Calculated properties

Q: What does rev-vdW-DF2 on r2SCAN+rVV10 geometries give for the reaction Ta-N + H2 → Ta-H + H-N of one molecule with one Ta-N bond in amorphous Ta3N5 (lowest found in a search over such bonds) (remark: the same calculation in r2SCAN+rVV10 missed its lab check on reaction energies; a learned potential made the glass; the search is unsure in glasses with a metal; the attacked bond doesn't fully break)?
A: The reaction energy ΔE referenced to the isolated molecule and the bare glass, negative if favorable is -0.26 eV.

Task: estimate the TASK result for an N dangling bond (backed by two Si) near the interface of Si3N4 on the polar faces of GaN (2.7 Å into the amorphous Si3N4 from interface 1, the Ga face, (0001), of GaN against Si3N4) (remark: one site in one model; the glass itself may hold the carrier; the carrier is trapped on other atoms nearby; the same calculation in HSE06 missed its lab check).
Answer: Fermi level position above the GaN VBM where the stable charge state changes between 0 and -1 0.67 eV

Task: estimate the r2SCAN meta-GGA result for P diffusion along the coincidence interface of Mo(110) with Ti-terminated TiN(111) (14:13 surface unit cells, twist angle 0.8°, in-plane strain in TiN of 0.2% and -2.7%) (remark: this method missed its lab check; an idealized interface).
Answer: Q along [-111] (formation + migration) 3.45 eV, Q along [1-12] (formation + migration) 3.45 eV, activation energy in the easiest direction minus the bulk value -0.59 eV and lowest grain-boundary diffusion activation energy relative to bulk, including the segregation energy -1.49 eV

Q: What does DD-r2SCAN give for La on Hf's site next to interstitial Cu in monoclinic HfO2 (P21/c) (net spin 1 μB at charge +1 and 0 μB at charge 0)?
A: The (0/+1) defect level above the top of the valence band is 3.25 eV and the (0/+1) defect level below the bottom of the conduction band is 3.33 eV.

Q: What does rev-vdW-DF2 give for IrF6 adsorbed on Ir(211) precovered with 7.3 CO per nm² (1.09 nm² cell) (remark: this method missed its lab check on clean surfaces; an adsorbed state may be short-lived; the layer has a lower arrangement that the search missed; it binds differently on the clean surface)?
A: The ΔΔE_ads vs. clean surface (positive = weaker binding) is 0.38 eV.

Q: What does PBEsol on rescaled r2SCAN geometries give for a free-standing (10-10) slab, 0.44 nm thick, of Ta2N (P-3m1) (5-layer slab, Ta-terminated on both sides, outermost Ta–Ta interlayer spacing 0.89 Å before relaxation, transport along [1-210] at 300 K) (remark: not checked against measurements)?
A: The G_ball/W (ΔEF = -0.2 eV) is 9.05 G₀/nm, the G_ball/W (ΔEF = -0.1 eV) is 8.46 G₀/nm, the G_ball/W (ΔEF = +0.1 eV) is 6.48 G₀/nm and the G_ball/W (ΔEF = +0.2 eV) is 5.95 G₀/nm.

Q: What does DFT-LDA give for polar orthorhombic (Pca21) HfO2 with Ti on 12.5% of the cation sites ((111) film at +2% biaxial strain, one quasi-random Hf28Ti4O64 cell, uniform polarization reversal with oxygen crossing the cation planes, through Pbcm) (remark: not checked against measurements)?
A: The activation barrier for ferroelectric switching is 151.1 meV per formula unit, the ΔE between final and initial polarization states, E_final − E_initial, with dopants kept on their original sites is 3.7 meV per formula unit and the spontaneous polarization Ps (half the switched charge along c) is 72.9 μC cm⁻².

Task: estimate the r2SCAN+rVV10 result for the band of the antisymmetric Si-O stretch of O bonded to two Si (one mode per cell) at the reacting site after the step O-H* + SiMe3(OMe) → O-SiMe2(OMe)* + CH4 on α-cristobalite SiO2(101) with 4.9 single silanols per nm² (1.6 nm² cell) (remark: such values missed their lab check in r2SCAN+rVV10; the product may have lower forms).
Answer: harmonic vibrational frequency 1189 1/cm and harmonic wavenumber with deuterium substituted for hydrogen 1191 1/cm

Task: estimate the r2SCAN+rVV10//rev-vdW-DF2 result for adsorbed AlCl on Al-terminated Ni2Al3(10-11) (remark: the same calculation in rev-vdW-DF2 missed its lab check).
Answer: binding energy to the surface (negative if bound) -2.60 eV and formation energy relative to Al(s), HCl(g) and H2(g) -1.83 eV

Q: What does optB88-vdW//rev-vdW-DF2 give for bond cleavage in Ti(CH3)Cl3* giving Ti(CH2)Cl3* + H* on Si-terminated C54-TiSi2(111) after preadsorption of 17.6 Ti atoms nm⁻² (slab cell with a surface area of 1.36 nm²) (remark: the same calculation in rev-vdW-DF2 missed its lab check on clean surfaces' barriers; the program warned about an electronic state; it may split as it lands)?
A: The forward activation barrier from the adsorbed reactant is 0.44 eV.

Task: estimate the HSE06 + one-dimensional multiphonon theory result for a Tc substitutional on Ga in zinc blende GaAs (F-43m) (net spin 1 μB at charge +1 and 0 μB at charge 0) (remark: other routes probably dominate; such values missed their lab check badly, and real capture can be far faster).
Answer: direct NMP hole capture cross section, 300 K, charge state 0 1.1e-17 cm², direct NMP hole capture cross section, 150 K, charge state 0 1.4e-17 cm², direct NMP hole capture cross section, 450 K, charge state 0 9.4e-18 cm², direct multiphonon rate coefficient for hole capture at room temperature into the defect with initial charge q = 0 1.7e-10 cm³/s and local Arrhenius activation energy of the cross-section for capturing a hole at charge 0, near 300 K -0.01 eV

Q: What does PBEsol ΔSCF on r2SCAN+rVV10 geometries give for a C atom (in C2H6N; bonded to 3 H and N; C-N 1.45 Å; one of 2 alike) of the adsorbed product of the step Hf(NMe2)3* → Hf(NMe2)2* + NMe2* (earlier: Hf(NMe2)4 dissociates at its bond to NMe2) on bare a-InGaZnO4 (adsorbed at an areal density of 0.86/nm²) (remark: not checked against measurements; one small patch, and a learned potential made the glass; the product may have lower forms)?
A: The core-level C 1s binding-energy shift relative to C bonded to 3 H and N in gaseous Hf(NMe2)4, a mean over 8 such atoms is -0.01 eV.

Task: estimate the optB88-vdW//rev-vdW-DF2 result for the reaction Co(iPr-dad)2* → Co(CH3CH(CH3)NCHCNCH(CH3)CH3)(iPr-dad)* + H* on Co/Si-terminated CoSi(100) precovered with 2.6 CH3 per nm² (1.56 nm² cell, iPr-dad: 1,4-diisopropyl-1,4-diazabutadiene) (remark: the same calculation in rev-vdW-DF2 missed its lab check on clean surfaces' barriers; the program warned about an electronic state).
Answer: forward activation barrier from the adsorbed reactant 0.75 eV

Task: estimate the HISS + one-dimensional multiphonon theory with HSE06 coupling result for Y on Al's site next to a vacancy of O in α-Al2O3 (R-3c) (net spin 1 μB at charge -1 and 0 μB at charge -2) (remark: the spin is unsure; a lower electronic state was found; such values missed their lab check badly, and real capture can be far faster).
Answer: electron-capture cross section of the -1 charge state at room temperature, direct multiphonon process 8.6e-19 cm²

Task: estimate the DD-PBE0 on HSE06 geometries result for the Mg–Cl complex (MgGa–ClO) in β-Ga2O3 (C2/m) (charge +1, spin 1/2, on the O site with 3 Ga at a mean 1.91 Å and the Ga site with 6 O at a mean 2.00 Å, about C1 symmetry, nucleus: O with 3 Ga at 1.84 to 1.95 Å, 3.08 Å from the atom with the most spin).
Answer: isotropic ¹⁷O hyperfine constant A_iso -3.23 MHz, axial component of the ¹⁷O hyperfine tensor, (A∥ − A_iso)/2 -3.31 MHz, CQ(¹⁷O) 4.70 MHz and site spin magnetisation (Voronoi-cell integration) 0.017 electrons

Task: estimate the rev-vdW-DF2 result for the reaction SiH2I2* → SiH2I* + I* on Si-terminated CoSi2(111) precovered with 6.3 I per nm² (slab cell with a surface area of 1.12 nm²) (remark: this method missed its lab check on clean surfaces' barriers; the layer has a lower arrangement that the search missed; a lower path may have been missed).
Answer: forward activation barrier from the adsorbed reactant 1.10 eV and energy of the activated complex relative to the reactant in the gas phase 0.58 eV

Task: estimate the transition-state theory with Eckart tunneling on PW6B95-D3(BJ)//ωB97X-D3(BJ) result for the gas-phase reaction of TaCl5 with CH3C(O)OH to form Ta(CH3C(O)O)Cl4 by proton transfer and HCl elimination (remark: the same calculation in ωB97M-V missed its lab check on rates; part of the path wasn't followed, so the barrier may be higher; overstated, as the saddle lies below the reactants).
Answer: log₁₀[k∞(100 °C)/(cm³ molec⁻¹ s⁻¹)] -13.8, log₁₀[k∞(200 °C)/(cm³ molec⁻¹ s⁻¹)] -13.8, log₁₀[k∞(300 °C)/(cm³ molec⁻¹ s⁻¹)] -13.8 and log₁₀[k∞(400 °C)/(cm³ molec⁻¹ s⁻¹)] -13.7

Q: What does HSE06 hybrid DFT give for the Mg interstitial (Mg_i) in Si-I (charge +1, spin 1/2, about Td symmetry, nucleus: Si with 4 Si at 2.36 Å, 4.73 Å from the atom with the most spin, mean of 4 alike) (remark: probably depends on the cell's size; sensitive to the k-mesh; the isotropic part lacks core polarization)?
A: The weakest principal silicon-29 hyperfine coupling is -24.7 MHz, the middle principal silicon-29 HFC value by magnitude is -24.7 MHz and the largest-magnitude principal value of the ²⁹Si hyperfine tensor is -25.8 MHz.

Task: estimate the RPBE//r2SCAN+rVV10 result for the removal of one surface atom as RuI(g) on bare RuAl(110) following iodine adsorption, 12.0 × 10¹⁴ cm⁻² I added (1.00 nm² slab cell) (remark: not checked against measurements; a rebuilt layer, which a real surface needn't reach; an upper bound; r2SCAN+rVV10's magnetism here may be an artefact).
Answer: ΔE_rem (minimum over sites found, any ligands supplied by the surface) 3.82 eV

Task: estimate the rev-vdW-DF2 result for the band of the rock of CH3 bonded to C (4 modes per cell) at the reacting site after the step Ru(dmbd)(CO)3 → Ru(dmbd)(CO)2* + CO* (dmbd = 2,3-dimethylbutadiene) on bare (111)-oriented Al (1.1 nm² per periodic cell) (remark: such values missed their lab check in r2SCAN+rVV10; the product may have lower forms).
Answer: intensity-weighted band centre (harmonic) 993 1/cm

Task: estimate the HSE06 hybrid DFT result for the S–S complex (SO–SO) in wurtzite ZnO (charge +1, spin 1/2, about Cs symmetry, nucleus: Zn with 2 O at 1.89 Å and 2 S at 2.27 Å, 2.27 Å from the atom with the most spin) (remark: this charge is never the stable one).
Answer: site spin magnetisation (Voronoi-cell integration) 0.028 electrons, net s-electron spin within the atom's projector augmented-wave sphere -0.005 electrons, local p-channel spin population (PAW-sphere projection) 0.007 electrons and d-projected spin magnetization within the atom's PAW sphere 0.023 electrons

Q: What does DD-PBE0 on HSE06 geometries give for the F–F complex (FO–FO) in rock-salt MgO (charge +1, spin 1/2, about D2h symmetry, nucleus: Mg with 5 O at 2.04 to 2.10 Å and 1 F at 2.19 Å, 3.09 Å from the atom with the most spin, mean of 4 alike) (remark: this charge is never the stable one; the isotropic part lacks core polarization)?
A: The ²⁵Mg isotropic hyperfine coupling constant is -9.95 MHz and the ²⁵Mg axial hyperfine parameter b (A∥ = a + 2b) is -0.38 MHz.

Q: What does rev-vdW-DF2 give for SiH3N(CH3)2 on Si-terminated NiSi2(111) with a preadsorbed CH2CHCH2 density of 5.2 × 10¹⁴ cm⁻² (slab cell with a surface area of 1.15 nm²) (remark: the surface itself rearranges; the layer has a lower arrangement that the search missed; the search may have missed a lower arrangement of the layer)?
A: The C–N bond distance in the adsorbate is 1.46 angstrom, the N–Si bond distance in the adsorbate is 1.74 angstrom and the longest Si–H bond in the adsorbed species is 1.50 angstrom.

Q: What does B3LYP-D4/C-PCM give for the second transition state in the aqueous cleavage of the Al-As bond of AlCl2(H2O)-AsH2 (a cluster model of AlAs) by HBr (3 further explicit waters, etchant at 1 mol/L, its parts already together, direct path with no adduct; at this point: Al-Br forms and Al-As breaks)?
A: The Al–As_LG distance (LG: leaving group) is 4.401 angstrom, the abs(ν_imag) is 62 1/cm, the interatomic distance r(Al-Br) for the developing bond is 3.490 angstrom and the angle between the incoming and leaving groups at the reaction center is 126 °.